First-principles data

reaction 3 Rh(acac)3(g) + 4 SiH3CH3(g) → Rh3Si4(s) + 9 CH3CCH(g) + 35/4 CH2CO(g) + 9/2 CO(g) + 12 H2(g) + 19/4 H2O(g), acac: acetylacetonate / rev-vdW-DF2 (remark: this method missed its lab check, putting depositions too far uphill) / E_elec(products) − E_elec(reactants): 32.91 eV / reaction free energy ΔG(T = 200 °C, pi = 1 bar for each gas): 5.67 eV / reaction free energy ΔG(T = 300 °C, pi = 1 bar for each gas): 0.76 eV / reaction free energy ΔG(T = 400 °C, pi = 1 bar for each gas): -4.14 eV
the reaction Ru(cymene)(tmm)(g) + 14 HCOOH(g) → Ru(s) + 28 CO(g) + 24 H2(g), cymene: p-cymene, tmm: trimethylenemethane / RPBE//rev-vdW-DF2 (remark: this method missed its lab check, putting depositions too far uphill) / E_elec(products) − E_elec(reactants): 29.82 eV / reaction free energy ΔG(T = 200 °C, pi = 1 bar for each gas): -0.85 eV / reaction free energy ΔG(T = 300 °C, pi = 1 bar for each gas): -5.95 eV / reaction free energy ΔG(T = 400 °C, pi = 1 bar for each gas): -11.09 eV
reaction Ni(CH2CHCH2)2(g) + SiH3N(CH3)2(g) → NiSi(s) + 2 CH3CHCH2(g) + HN(CH3)2(g) / rev-vdW-DF2 (remark: this method missed its lab check, putting depositions too far uphill) / E_elec(products) − E_elec(reactants): -2.59 eV / reaction free energy ΔG(T = 200 °C, pi = 1 bar for each gas): -3.13 eV / reaction free energy ΔG(T = 300 °C, pi = 1 bar for each gas): -3.28 eV / reaction free energy ΔG(T = 400 °C, pi = 1 bar for each gas): -3.43 eV
the reaction 1/2 Co2(CO)8(g) + 2/3 Si3H8(g) → CoSi2(s) + 4 CO(g) + 8/3 H2(g) / RPBE//rev-vdW-DF2 (remark: this method missed its lab check, putting depositions too far uphill) / E_elec(products) − E_elec(reactants): 1.27 eV / reaction free energy ΔG(T = 200 °C, pi = 1 bar for each gas): -2.33 eV / reaction free energy ΔG(T = 300 °C, pi = 1 bar for each gas): -3.01 eV / reaction free energy ΔG(T = 400 °C, pi = 1 bar for each gas): -3.69 eV
Mo(PF₃)₆/HCOOH process for Mo, Mo(PF₃)₆(g) + 18 HCOOH(g) → Mo(s) + 18 CO₂(g) + 6 PH₃(g) + 18 HF(g) / rev-vdW-DF2 (remark: this method missed its lab check, putting depositions too far uphill) / E_elec(products) − E_elec(reactants): 11.74 eV / reaction free energy ΔG(T = 200 °C, pi = 1 bar for each gas): -5.48 eV / reaction free energy ΔG(T = 300 °C, pi = 1 bar for each gas): -8.58 eV / reaction free energy ΔG(T = 400 °C, pi = 1 bar for each gas): -11.70 eV
reaction Rh(acac)(CO)2(g) + 1/2 H2(g) → Rh(s) + CH3CCH(g) + CH2CO(g) + 2 CO(g) + H2O(g), acac: acetylacetonate / rev-vdW-DF2 (remark: this method missed its lab check, putting depositions too far uphill) / E_elec(products) − E_elec(reactants): 4.47 eV / reaction free energy ΔG(T = 200 °C, pi = 1 bar for each gas): 1.53 eV / reaction free energy ΔG(T = 300 °C, pi = 1 bar for each gas): 0.97 eV / reaction free energy ΔG(T = 400 °C, pi = 1 bar for each gas): 0.42 eV
reaction Ti(N(CH3)2)3Cp(g) + 4 AlH3(N(CH3)3)(g) → Al3Ti(s) + AlCp(g) + 4 N(CH3)3(g) + 3 HN(CH3)2(g) + 9/2 H2(g) / optB88-vdW//rev-vdW-DF2 (remark: this method missed its lab check, putting depositions too far uphill) / E_elec(products) − E_elec(reactants): 2.47 eV / reaction free energy ΔG(T = 200 °C, pi = 1 bar for each gas): -2.20 eV / reaction free energy ΔG(T = 300 °C, pi = 1 bar for each gas): -3.16 eV / reaction free energy ΔG(T = 400 °C, pi = 1 bar for each gas): -4.12 eV
reaction WCl5(g) + 9/2 SiH2I2(g) → WSi2(s) + 5/2 SiCl2(g) + 9 HI(g) / rev-vdW-DF2 (remark: this method missed its lab check, putting depositions too far uphill) / E_elec(products) − E_elec(reactants): 4.86 eV / reaction free energy ΔG(T = 200 °C, pi = 1 bar for each gas): 0.72 eV / reaction free energy ΔG(T = 300 °C, pi = 1 bar for each gas): -0.03 eV / reaction free energy ΔG(T = 400 °C, pi = 1 bar for each gas): -0.79 eV
reaction 2 Ru(chd)(CO)3(g) + 3/2 Si2H6(g) → Ru2Si3(s) + 2 C6H6(g) + 6 CO(g) + 13/2 H2(g), chd: 1,3-cyclohexadiene / rev-vdW-DF2 (remark: this method missed its lab check, putting depositions too far uphill) / E_elec(products) − E_elec(reactants): 1.44 eV / reaction free energy ΔG(T = 200 °C, pi = 1 bar for each gas): -6.11 eV / reaction free energy ΔG(T = 300 °C, pi = 1 bar for each gas): -7.48 eV / reaction free energy ΔG(T = 400 °C, pi = 1 bar for each gas): -8.86 eV
reaction IrH(CO)4(g) + 4 O3(g) → Ir(s) + 4 CO2(g) + 1/2 H2(g) + 4 O2(g) / RPBE//rev-vdW-DF2 (remark: this method missed its lab check, putting depositions too far uphill) / E_elec(products) − E_elec(reactants): -15.56 eV / reaction free energy ΔG(T = 200 °C, pi = 1 bar for each gas): -17.39 eV / reaction free energy ΔG(T = 300 °C, pi = 1 bar for each gas): -17.79 eV / reaction free energy ΔG(T = 400 °C, pi = 1 bar for each gas): -18.18 eV
reaction NiCl2(g) → Ni(s) + Cl2(g) / r2SCAN+rVV10//rev-vdW-DF2 (remark: this method missed its lab check, putting depositions too far uphill) / E_elec(products) − E_elec(reactants): 0.85 eV / reaction free energy ΔG(T = 200 °C, pi = 1 bar for each gas): 1.03 eV / reaction free energy ΔG(T = 300 °C, pi = 1 bar for each gas): 1.07 eV / reaction free energy ΔG(T = 400 °C, pi = 1 bar for each gas): 1.11 eV
reaction Co(acac)2(g) + 2 Al(CH3)2Cl(g) → CoAl(s) + 1/2 AlCl3(g) + 1/2 AlCl(g) + 7/2 C2H4(g) + 4 CO(g) + 3 CH4(g), acac: acetylacetonate / r2SCAN+rVV10//rev-vdW-DF2 (remark: this method missed its lab check, putting depositions too far uphill) / E_elec(products) − E_elec(reactants): 6.37 eV / reaction free energy ΔG(T = 200 °C, pi = 1 bar for each gas): 0.17 eV / reaction free energy ΔG(T = 300 °C, pi = 1 bar for each gas): -1.01 eV / reaction free energy ΔG(T = 400 °C, pi = 1 bar for each gas): -2.16 eV
reaction Sc(Me-amd)Cp2(g) + 5/2 [AlCl3]2(g) + 7 H2(g) → Al3Sc(s) + Al(Me-amd)Cl2(g) + AlCp(g) + CpH(g) + 13 HCl(g), Me-amd: N,N'-dimethylacetamidinate / optB88-vdW//rev-vdW-DF2 (remark: this method missed its lab check, putting depositions too far uphill) / E_elec(products) − E_elec(reactants): 18.71 eV / reaction free energy ΔG(T = 200 °C, pi = 1 bar for each gas): 14.56 eV / reaction free energy ΔG(T = 300 °C, pi = 1 bar for each gas): 13.70 eV / reaction free energy ΔG(T = 400 °C, pi = 1 bar for each gas): 12.87 eV
the reaction TiCl4(g) + 4 SiH2Cl2(g) → TiSi2(s) + 2 SiCl2(g) + 8 HCl(g) / optB88-vdW//rev-vdW-DF2 (remark: this method missed its lab check, putting depositions too far uphill) / E_elec(products) − E_elec(reactants): 9.45 eV / reaction free energy ΔG(T = 200 °C, pi = 1 bar for each gas): 6.12 eV / reaction free energy ΔG(T = 300 °C, pi = 1 bar for each gas): 5.48 eV / reaction free energy ΔG(T = 400 °C, pi = 1 bar for each gas): 4.83 eV
the reaction 9 RhSi(s) + Si3H8(g) → 3 Rh3Si4(s) + 4 H2(g) / RPBE//rev-vdW-DF2 (remark: not checked against measurements) / E_elec(products) − E_elec(reactants): -0.39 eV / reaction free energy ΔG(T = 200 °C, pi = 1 bar for each gas): -1.83 eV / reaction free energy ΔG(T = 300 °C, pi = 1 bar for each gas): -2.09 eV / reaction free energy ΔG(T = 400 °C, pi = 1 bar for each gas): -2.36 eV
reaction 5 Al(CH3)3(g) + TiF4(g) → TiAl(s) + 4 Al(CH3)2F(g) + 7 CH3(g) / rev-vdW-DF2 (remark: this method missed its lab check, putting depositions too far uphill) / E_elec(products) − E_elec(reactants): 11.66 eV / reaction free energy ΔG(T = 200 °C, pi = 1 bar for each gas): 7.81 eV / reaction free energy ΔG(T = 300 °C, pi = 1 bar for each gas): 7.13 eV / reaction free energy ΔG(T = 400 °C, pi = 1 bar for each gas): 6.45 eV
reaction 2 WOF4(g) + 3 SiCl4(g) + 6 H2(g) → W(s) + WO2F2(g) + 3 SiF2(g) + 12 HCl(g) / RPBE//rev-vdW-DF2 (remark: this method missed its lab check, putting depositions too far uphill) / E_elec(products) − E_elec(reactants): 8.72 eV / reaction free energy ΔG(T = 200 °C, pi = 1 bar for each gas): 4.39 eV / reaction free energy ΔG(T = 300 °C, pi = 1 bar for each gas): 3.51 eV / reaction free energy ΔG(T = 400 °C, pi = 1 bar for each gas): 2.65 eV
reaction 2 RuSi(s) + SiH4(g) → Ru2Si3(s) + 2 H2(g) / RPBE//rev-vdW-DF2 (remark: not checked against measurements) / E_elec(products) − E_elec(reactants): -0.56 eV / reaction free energy ΔG(T = 200 °C, pi = 1 bar for each gas): -1.05 eV / reaction free energy ΔG(T = 300 °C, pi = 1 bar for each gas): -1.14 eV / reaction free energy ΔG(T = 400 °C, pi = 1 bar for each gas): -1.23 eV
reaction Al(CH3CH(CH2)CH3)3(g) + Ir(acac)(CO)2(g) → IrAl(s) + CH3C(O)CHCCH2(g) + 2 CH3C(CH2)CH3(g) + CH3CCH(g) + 3 CO(g) + 4 H2(g), acac: acetylacetonate / RPBE//rev-vdW-DF2 (remark: this method missed its lab check, putting depositions too far uphill) / E_elec(products) − E_elec(reactants): 6.37 eV / reaction free energy ΔG(T = 200 °C, pi = 1 bar for each gas): -1.18 eV / reaction free energy ΔG(T = 300 °C, pi = 1 bar for each gas): -2.49 eV / reaction free energy ΔG(T = 400 °C, pi = 1 bar for each gas): -3.81 eV
reaction Mo(s) + H2O2(g) → MoO2(s) + H2(g) / rev-vdW-DF2 (remark: not checked against measurements) / E_elec(products) − E_elec(reactants): -4.86 eV / reaction free energy ΔG(T = 200 °C, pi = 1 bar for each gas): -4.71 eV / reaction free energy ΔG(T = 300 °C, pi = 1 bar for each gas): -4.64 eV / reaction free energy ΔG(T = 400 °C, pi = 1 bar for each gas): -4.57 eV
reaction 8/3 CoAl(s) + Co(acac)2(g) → 4/3 Al2O3(s) + 11/3 Co(s) + 13/2 C(s) + 7/2 CH4(g), acac: acetylacetonate / optB88-vdW//rev-vdW-DF2 (remark: this method missed its lab check, putting depositions too far uphill) / E_elec(products) − E_elec(reactants): -14.12 eV / reaction free energy ΔG(T = 200 °C, pi = 1 bar for each gas): -15.25 eV / reaction free energy ΔG(T = 300 °C, pi = 1 bar for each gas): -15.44 eV / reaction free energy ΔG(T = 400 °C, pi = 1 bar for each gas): -15.61 eV
reaction 3 Mo(CO)6(g) + 2 SiH2Cl2(g) → Mo3Si(s) + SiCl4(g) + 18 CO(g) + 2 H2(g) / r2SCAN+rVV10//rev-vdW-DF2 (remark: this method missed its lab check, putting depositions too far uphill) / E_elec(products) − E_elec(reactants): 14.24 eV / reaction free energy ΔG(T = 200 °C, pi = 1 bar for each gas): 2.62 eV / reaction free energy ΔG(T = 300 °C, pi = 1 bar for each gas): 0.42 eV / reaction free energy ΔG(T = 400 °C, pi = 1 bar for each gas): -1.75 eV
reaction Rh(acac)3(g) + Al(C2H5)3(g) → RhAl(s) + 3 CH3CHO(g) + 6 C2H4(g) + 3 CO(g), acac: acetylacetonate / optB88-vdW//rev-vdW-DF2 (remark: this method missed its lab check, putting depositions too far uphill) / E_elec(products) − E_elec(reactants): 6.77 eV / reaction free energy ΔG(T = 200 °C, pi = 1 bar for each gas): -1.66 eV / reaction free energy ΔG(T = 300 °C, pi = 1 bar for each gas): -3.23 eV / reaction free energy ΔG(T = 400 °C, pi = 1 bar for each gas): -4.79 eV
reaction Ru(acac)2(CO)2(g) + 10 SiHCl3(g) → RuSi(s) + 5 SiCl4(g) + 4 SiCl2(g) + 5 C2H2(g) + 2 CO(g) + 2 H2(g) + 2 HCl(g) + 4 H2O(g), acac: acetylacetonate / RPBE//rev-vdW-DF2 (remark: this method missed its lab check, putting depositions too far uphill) / E_elec(products) − E_elec(reactants): 17.77 eV / reaction free energy ΔG(T = 200 °C, pi = 1 bar for each gas): 7.75 eV / reaction free energy ΔG(T = 300 °C, pi = 1 bar for each gas): 5.83 eV / reaction free energy ΔG(T = 400 °C, pi = 1 bar for each gas): 3.92 eV
reaction TaCp(CO)4(g) + 3 Al(CH3)3(g) + 28/11 H2(g) → Al3Ta(s) + CpH(g) + 27/22 C2H4(g) + 4 CO(g) + 72/11 CH4(g) / optB88-vdW//rev-vdW-DF2 (remark: this method missed its lab check, putting depositions too far uphill) / E_elec(products) − E_elec(reactants): 0.09 eV / reaction free energy ΔG(T = 200 °C, pi = 1 bar for each gas): -2.90 eV / reaction free energy ΔG(T = 300 °C, pi = 1 bar for each gas): -3.57 eV / reaction free energy ΔG(T = 400 °C, pi = 1 bar for each gas): -4.20 eV
the reaction 2 RhCp(CO)2(g) + 11 AlH(CH3)2(g) → Rh2Al9(s) + 2 AlCp(g) + 5/2 C2H2(g) + 4 CO(g) + 2 H2(g) + 17 CH4(g) / optB88-vdW//rev-vdW-DF2 (remark: this method missed its lab check, putting depositions too far uphill) / E_elec(products) − E_elec(reactants): -8.64 eV / reaction free energy ΔG(T = 200 °C, pi = 1 bar for each gas): -13.91 eV / reaction free energy ΔG(T = 300 °C, pi = 1 bar for each gas): -15.10 eV / reaction free energy ΔG(T = 400 °C, pi = 1 bar for each gas): -16.23 eV
reaction 3 Ir(Me-amd)(CO)2(g) + 10 SiH3Cl(g) → Ir3Si5(s) + 3 CH3CHNCH3(g) + 5 SiCl2(g) + 3 HCN(g) + 6 CO(g) + 33/2 H2(g), Me-amd: N,N'-dimethylacetamidinate / r2SCAN+rVV10//rev-vdW-DF2 (remark: this method missed its lab check, putting depositions too far uphill) / E_elec(products) − E_elec(reactants): 12.06 eV / reaction free energy ΔG(T = 200 °C, pi = 1 bar for each gas): -2.11 eV / reaction free energy ΔG(T = 300 °C, pi = 1 bar for each gas): -4.68 eV / reaction free energy ΔG(T = 400 °C, pi = 1 bar for each gas): -7.26 eV
reaction 2 Ni(PF3)4(g) + SiHCl3(g) + H2(g) → Ni2Si(s) + 8 PF3(g) + 3 HCl(g) / optB88-vdW//rev-vdW-DF2 (remark: this method missed its lab check, putting depositions too far uphill) / E_elec(products) − E_elec(reactants): 4.70 eV / reaction free energy ΔG(T = 200 °C, pi = 1 bar for each gas): -1.00 eV / reaction free energy ΔG(T = 300 °C, pi = 1 bar for each gas): -2.08 eV / reaction free energy ΔG(T = 400 °C, pi = 1 bar for each gas): -3.13 eV
the reaction 23 Mo(s) + Mo(N(CH3)2)4(g) → 8 Mo2C(s) + 4 Mo2N(s) + 12 H2(g) / rev-vdW-DF2 (remark: this method missed its lab check, putting depositions too far uphill) / E_elec(products) − E_elec(reactants): -6.61 eV / reaction free energy ΔG(T = 200 °C, pi = 1 bar for each gas): -15.47 eV / reaction free energy ΔG(T = 300 °C, pi = 1 bar for each gas): -16.73 eV / reaction free energy ΔG(T = 400 °C, pi = 1 bar for each gas): -18.03 eV
reaction 8 RuAl(s) + Ru3(CO)12(g) → 4 Al2O3(s) + 11 Ru(s) + 12 C(s) / r2SCAN+rVV10//rev-vdW-DF2 (remark: this method missed its lab check, putting depositions too far uphill) / E_elec(products) − E_elec(reactants): -39.01 eV / reaction free energy ΔG(T = 200 °C, pi = 1 bar for each gas): -35.20 eV / reaction free energy ΔG(T = 300 °C, pi = 1 bar for each gas): -34.44 eV / reaction free energy ΔG(T = 400 °C, pi = 1 bar for each gas): -33.65 eV
reaction Ni(acac)2(g) + 2 SiH3N(CH3)2(g) → NiSi2(s) + 2 CH3NCH2(g) + 3 C2H2(g) + 4 CO(g) + 8 H2(g), acac: acetylacetonate / rev-vdW-DF2 (remark: this method missed its lab check, putting depositions too far uphill) / E_elec(products) − E_elec(reactants): 14.90 eV / reaction free energy ΔG(T = 200 °C, pi = 1 bar for each gas): 3.70 eV / reaction free energy ΔG(T = 300 °C, pi = 1 bar for each gas): 1.75 eV / reaction free energy ΔG(T = 400 °C, pi = 1 bar for each gas): -0.20 eV
reaction NbI₅(g) + 13/2 Si₂H₆(g) → NbSi₂(s) + 5/4 SiI₄(g) + 39/4 SiH₄(g) / optB88-vdW//rev-vdW-DF2 (remark: this method missed its lab check, putting depositions too far uphill) / E_elec(products) − E_elec(reactants): -2.27 eV / reaction free energy ΔG(T = 200 °C, pi = 1 bar for each gas): -3.83 eV / reaction free energy ΔG(T = 300 °C, pi = 1 bar for each gas): -4.12 eV / reaction free energy ΔG(T = 400 °C, pi = 1 bar for each gas): -4.38 eV